Within DFT-HSE06, Sr2Bi2O2Te3 (C2/m) is found to have a mean distance from Bi to its nearest neighbour of 2.109 Å.
Sr2BiSbO2Te3 (Cm, #8) was studied in DFT-HSE06, where its mean distance from Bi to its nearest neighbour equals 2.118 Å and its mean distance from Sb to its nearest neighbour equals 1.977 Å.